Simulation summary

dielectric-dependent range-separated hybrid r²SCAN predicts that a single O atom adsorbed on free-standing puckered GeS monolayer (remark: the same atoms are lower as another defect; an unsure charge correction; such values missed their lab check) has a charge-state transition level (0/2−) referenced to the VBM of 2.61 eV, a charge-state transition level (0/2−) under the CBM of 0.85 eV and a defect level ε(0/-2) with respect to the vacuum level of -3.53 eV.

B3LYP-D4/C-PCM predicts that the intermediate in the aqueous cleavage of the Si-H bond of Si(SiH3)(OH)2-H (a cluster model of silicon) by HF2⁻ (3 further explicit waters, etchant at 1 mol/L, associative path; at this point: adduct) has a Si-H bond distance (bond to the leaving group) of 1.485 Å, a Si-F bond length (entering group) of 1.796 Å and an angle between the newly formed bond and the leaving-group bond of 89 degrees.

HSE06 at r²SCAN's lattice predicts that Mg on Zr's site next to interstitial H in monoclinic ZrO2 in P21/c (charge -1, C1 symmetry, local vibrational mode: the 2nd highest of 2, a bend or wag of H across its bond to O) has a vibrational frequency in the harmonic approximation of 1115 cm-1.

DFT (r2SCAN) predicts that the hydrogen–hydrogen complex (Hᵢ–Hᵢ) in 4H-SiC (4H, q = 0) (remark: such values missed their lab check) has an initial-state chemical shift of the C 1s binding energy with respect to the defect-free host, averaged over 2 atoms located 2.1 Å from the center of the defect of 0.12 eV, an initial-state shift in C 1s core-electron binding energy (ΔCEBE) from its perfect-crystal value, for a single atom 2.2 Å from the defect center of 0.11 eV and an initial-state chemical shift of the C 1s binding energy with respect to the defect-free host, averaged over 3 atoms located 2.3 Å from the center of the defect of 0.01 eV.

r²SCAN ΔSCF on r²SCAN+rVV10 geometries predicts that a C atom (in C3H9Si; bonded to 3 H and Si; one of 3 alike) of reacted SiMe3(NMe2) (split into C3H9Si (on N) and C2H6N (on Ta)) on adsorbate-free cubic-phase TaN(100) with structural distortion (areal coverage of 0.65 per square nanometer) (remark: its lab check passed, but had no case like this; the thin slab distorts; the surface is metastable, as it has a lower form; the slab is probably too thin, so it may be 0.4 eV off; other products may be lower) has an E_B(C 1s) (E_F = 0, calibrated to one experimental line) of 285.14 eV.

optB88-vdW//rev-vdW-DF2 predicts that the bond scission of adsorbed C₂H₄ that gives CH₂CH* and H* on molybdenum (110) (remark: the same calculation in rev-vdW-DF2 missed its lab check) has an activation energy from the adsorbed reactant of 0.47 eV and a transition-state energy referenced to the vapor-phase reactant of -1.19 eV.

B3LYP-D4/C-PCM gives the rupture of the Ge–H bond in GeH(GeH₃)₂-H (a cluster representing germanium) on reaction with HF₂⁻ in aqueous medium (3 additional explicit water molecules, 1 M etchant, direct pathway without adduct formation) (remark: this method missed its lab check; ωB97M-V's barriers for Ge and SiGe are far above those from measured etch rates) an increase in Gibbs energy at 25 °C across the pair of points setting the barrier in ωB97M-V of 137.6 kJ mol⁻¹.

PBE0-D3(BJ)/SMD//B3LYP-D4 gives the aqueous cleavage of the Ge-Si bond of GeH-Si at a corner of a ten-atom cage cut from silicon and capped with H, as on a (111) face, with Si elsewhere (a cluster model of SiGe) by OH⁻ (3 additional explicit water molecules, 1 M etchant, direct pathway without adduct formation) (remark: this method missed its lab check) a free energy of the pre-reaction complex with respect to the isolated reactants at 25 °C of 29.8 kJ mol⁻¹, a relative Gibbs energy ΔG of the intermediate (bond cleaved, incoming group bound to the central atom, 25 °C, separated reactants as zero) of 113.6 kJ mol⁻¹, a ΔG‡(TS2, H transfer) measured from the separated reactants at 25 °C of 125.9 kJ mol⁻¹ and a G_rel of the product complex (25 °C, reference: infinitely separated reactants) of 60.3 kJ mol⁻¹.

optB88-vdW//rev-vdW-DF2 gives ring-C6 adsorbed on Si-terminated tetragonal MoSi2(112) (ring-C6: a ring of bare carbon atoms) (remark: the same calculation in rev-vdW-DF2 missed its lab check; a pose that displaces a surface atom is lower) a ΔE_form (ref. CH₄(g) and H₂(g)) of 11.93 eV.

rev-vdW-DF2 predicts that SiBr3CH3 adsorbed on W(110) has a shortest Br-W distance (adsorbate Br, surface W) of 2.82 Å, a C–H bond length in the adsorbate of 1.10 Å, a C–Si bond length in the adsorbate of 1.86 Å and a Si–Br bond length in the adsorbate of 2.28 Å.

DFT (r2SCAN) predicts that an O atom (bonded to 1 In and 2 Ga; 2.99 Å from the defect) at interstitial H (charge -1; as H on metal; nearest metals Zn at 1.7 Å, In at 2.0 Å, In at 2.6 Å, Zn at 3.0 Å and Ga at 3.1 Å) in amorphous InGaZnO_x (In/Ga/Zn molar ratio 1/2/1) (remark: not checked against measurements; a learned potential made the glass; usually not the lowest form at this charge; without the cell's charged background, about 0.2 eV higher per unit of positive charge; with the core hole its sign may differ) has an initial-state contribution to the O 1s binding energy shift from the average over O atoms in the defect-free film of 0.16 eV and an O 1s binding energy shift in the initial-state approximation, relative to the same atom without the defect of 0.03 eV.

r²SCAN+rVV10 predicts that HfCp2Me2 adsorbed on bare Cu2O(111) (intact molecule, surface coverage 0.81 nm^-2) (remark: not checked against measurements; the surface is metastable, as it has a lower form; at best metastable, as a reacted form is lower in r2SCAN+rVV10) has an E_slab+ads − E_slab − E_ads,free of -1.75 eV.

r²SCAN+rVV10//rev-vdW-DF2 gives adsorbed cyclo-C(CHC)CHCHCHCH on the (111) surface of iridium (remark: the same calculation in rev-vdW-DF2 missed its lab check) a ΔE_form (ref. CH₄(g) and H₂(g)) of 6.76 eV.

binary-encounter-Bethe (BEB) theory on Hartree-Fock orbitals with an ωB97M-V threshold predicts that gaseous AsH2(OiPr) (name: isopropoxyarsine) (remark: not checked against measurements) has a σ_ion (total, electron impact, 70 eV) of 13.5 Å², a σ_ion (total, electron impact, 100 eV) of 13.2 Å², a σ_ion (total, electron impact, 200 eV) of 10.5 Å², a σ_ion (total, electron impact, 500 eV) of 6.12 Å² and a σ_ion (total, electron impact, 1000 eV) of 3.71 Å².

LAK ΔSCF on r²SCAN geometries predicts that a Zn atom (neighbours O at 1.91, 2.02, 2.16 and 2.16 Å; H at 1.73 Å; nearest metal In at 2.98 Å; 1.73 Å from the defect) at an O vacancy holding one H (charge -1; as H on metal; the missing O was bonded to 2 In, 1 Ga and 1 Zn; nearest metals Zn at 1.8 Å, In at 1.8 Å, Zn at 2.5 Å, In at 2.7 Å and In at 3.5 Å) in amorphous InGaZnO_x (In/Ga/Zn molar ratio 4/1/1) (remark: not checked against measurements; a learned potential made the glass; it may ionize in a larger cell; metals trap two of the electrons, and in HSE06 such forms are almost never as stable as charge +1; without the cell's charged background, about 0.2 eV higher per unit of positive charge) has a Zn 2p chemical shift in binding energy, referenced to the average of all Zn sites in the defect-free film of 0.02 eV.

RPBE + harmonic transition-state theory on rescaled rev-vdW-DF2 geometries and vibrations predicts that O penetration into Al-terminated θ-CuAl₂(001) (O coverage 5.5 nm⁻² (4 per cell), least strongly bound atom, lowest-energy adsorption site → lowest-energy subsurface site (depth ≤ 2.15 Å), others stay on the surface) (remark: not checked against measurements) has a rate constant at 200 °C expressed as log₁₀(k/s⁻¹) of -6.9, a rate constant at 300 °C expressed as log₁₀(k/s⁻¹) of -3.5 and a rate constant at 400 °C expressed as log₁₀(k/s⁻¹) of -1.0.

PBEsol + Landauer transport predicts that N at the asymmetric 104° grain boundary (2 -3 5)/(-1 0 -1) in MnP-type NiSi (lowest configuration found in the search, areal density 3.16 solute atoms/nm²) (remark: the same calculation in r2SCAN missed its lab check on pure metals' clean boundaries; the solute changed the boundary's structure; a lower structure may exist; may depend on the cell's size; may not be converged) has an additional specific resistance due to the solute of 0.51 fΩ m², a specific resistance of 2.36 fΩ m², an average probability that an electron coming from the (2 3̄ 5) grain is reflected of 57.3 %, an average probability that an electron coming from the (1̄ 0 1̄) grain is reflected of 60.5 % and a Landauer conductance divided by cross-sectional area of 0.2495 ×10¹⁵ S/m².

DFT (r2SCAN) gives an O atom (bonded to 4 In; 3.88 Å from the defect) at an O vacancy (charge 0; the missing O was bonded to 3 In and 1 Zn; nearest metals Zn at 1.7 Å, In at 2.1 Å, In at 2.1 Å, In at 2.6 Å and In at 3.5 Å) in amorphous InGaZnO_x (In/Ga/Zn molar ratio 2/1/1) (remark: such values missed their lab check; a learned potential made the glass) an electric quadrupole coupling constant C_Q of the O-17 nucleus of 2.03 MHz and an EFG asymmetry parameter η of 0.63.

DD-RSH-CAM predicts that an aluminum interstitial (Alᵢ) in ceria (CeO₂) (remark: this charge state isn't settled) has a d_NN(Al–O) at q = +3 of 1.77 Å and a d_NN(Al–O) at q = +2 of 1.77 Å.

ωB97X-D3(BJ) gives gaseous Sr(O2CH)⁻ (singlet, anion of: (formato)strontium) a Hirshfeld charge on Sr of -0.39 e and a Hirshfeld charge on the formato ligand of -0.61 e.

r²SCAN+SOC + Boltzmann transport with a constant mean free path predicts that IrTe₂ in C2/m, monoclinic (r2SCAN-relaxed structure, b < c < a) (remark: the same calculation in r2SCAN missed its lab check; so anisotropic that a polycrystal's value can lie far from the mean) has an orientation-averaged normal Hall coefficient at 295 K (low field, negative for n-type conduction) of -4.21 ×10⁻¹⁰ m³/C.

PBEsol ΔSCF on r²SCAN+rVV10 geometries gives a C atom (in C5H15N2Si; bonded to 3 H and N; one of 4 alike) of the adsorbed product of the step O-H* + SiMe2(NMe2)2 → O-SiMe(NMe2)2* + CH4 on amorphous SiO2 with 4.1 OH per nm² (coverage 0.69 per nm²) (remark: its lab check passed, but had no case like this; one small patch, and a learned potential made the glass; the surface is metastable, as it has a lower form; the product may have lower forms) a C 1s binding energy (referenced to the vacuum level of the adsorbate-free surface, calibrated to one measured line) of 290.86 eV.

DFT (r2SCAN) predicts that substitutional V on the Cu site at the (111) intrinsic stacking fault in Cu in Fm3̄m, cubic (remark: this method missed its lab check) has a Δγ per 1% of sites (dilute random solution estimate) of 0.4 mJ/m².

DFT (r2SCAN) predicts that an O atom (bonded to 2 In, 1 Ga and 1 Zn; 2.89 Å from the defect) at interstitial H (charge +1; as a hydroxyl; nearest metals Zn at 2.5 Å, Zn at 2.6 Å, Ga at 2.7 Å, In at 2.7 Å and In at 2.9 Å) in amorphous InGaZnO_x (In/Ga/Zn molar ratio 2/2/1) (remark: such values missed their lab check; a learned potential made the glass) has an electric quadrupole coupling constant C_Q of the O-17 nucleus of -2.16 MHz and an EFG asymmetry parameter η of 0.89.

DD-r²SCAN predicts that a gallium-site vacancy (V_{Ga}) in InGaZnO₄ in P2/m, monoclinic (ordered cation arrangement, most stable geometry at each charge q) (remark: not checked against measurements) has a trace of the relaxation volume tensor for q = -3, E_F at the VBM of 4.8 Å³, a charge-state -3 relaxation volume, Fermi level pinned to the conduction band edge of -6.2 Å³, a strain derivative of the defect formation energy, dE_f/dε, for biaxial tension in the (001) plane, q = -3, E_F at the VBM of -275 meV/% and a formation energy change per unit tensile strain under [100] uniaxial stress, q = -3, E_F at the valence band maximum of -41 meV/%.

rev-vdW-DF2 predicts that C/Rh(211) adlayer system with atomic C (lateral cell area: 1.07 nm²) (remark: the surface itself rearranges; lies above a mixture of thinner and denser layers in rev-vdW-DF2) has a work function at a coverage of 15.0 per nm² of 5.65 eV and a mean Bader partial charge summed over each adsorbate, at 15.0 adsorbates per square nanometer of -0.41 e.

HSE06 ΔSCF on r²SCAN+rVV10 geometries gives a C atom (bonded to H, 2 C and Ir; C-C 1.44 to 1.52 Å, C-Ir 2.13 Å; one of 2 alike) of gaseous (1,3-cyclohexadiene)(methylcyclopentadienyl)iridium (Ir(MeCp)(chd)) (isolated molecule) (remark: its lab check passed, but lacked some of these elements) a C 1s XPS binding energy on the vacuum scale with single-line experimental calibration of 289.50 eV and a ΔE_B(C 1s) relative to C bound to 4 H in CH₄(g) of -1.34 eV.

r²SCAN+rVV10 predicts that the band of the rock of CH3 bonded to Si (mixed with the bend of OH bonded to two Al; the higher in wavenumber of 2 such; 4 modes per cell) at the reacting site after the step O-H* + SiMe2(NMe2)2 → O-SiMe2(NMe2)* + HNMe2 on hydroxylated α-Al₂O₃(0001) with a bridging OH density of 15.3 nm⁻² (A_cell = 1.4 nm²) (remark: the product may have lower forms) has a contribution of the assigned motion to the band of 63 %.

HSE06-D3(BJ)//r²SCAN+rVV10 with a ωB97M-V cluster correction gives the reaction Ga(CH3)3(g) + H* → Ga(CH3)2* + CH4(g) (exchange with a surface group; the two bonds swap partners) at a surface Si atom on H-covered Si(110) (1.25 nm² cell) (remark: not checked against measurements) a reactant adsorption energy (negative if bound) of -0.46 eV, a final-state energy with the by-product desorbed, referenced to the isolated reactants of -0.82 eV, a ΔE_rxn from separated reactants to products still adsorbed on the surface of -0.95 eV and a desorption energy of the gas-phase product of 0.13 eV.

ωB97M-V//ωB97X-D3(BJ) predicts that the gas-phase dissociation Te(vinyl)Cl → TeCl + C2H3 (remark: not checked against measurements) has a ΔE_diss(0 K) of 2.57 eV.

ωB97M-V/SMD//B3LYP-D4 with 12 explicit outer waters and a learned potential's vibrations gives the aqueous conversion of [Ru(NH2OH)(OH)(H2O)4]²⁺ (octahedral, doublet, ligand bound by 1 amine N, protonated at O on N) to [Ru(NH2OH)(OH)(H2O)4]²⁺ (octahedral, doublet, ligand bound by 1 O on N, protonated at amine N) (ligand, in any protonation state: hydroxylamine) (remark: not checked against measurements; unsure by about 10 kJ/mol; a structure keeps a stray imaginary mode) a ΔG° at 25 °C of 7.0 kJ mol⁻¹.

r²SCAN+rVV10 predicts that the reaction O-H* + butanal → O-(butanal·H)* on OH-terminated amorphous TiO₂ (4.1 OH nm⁻²) (slab cell with a surface area of 1.46 nm²) (remark: this method missed its lab check on barriers; one patch of a glass that a learned potential made) has an E_TS − E_IS, with the adsorbed state as initial state (IS) of 0.63 eV and an E_TS − E(separated reactants) of -0.60 eV.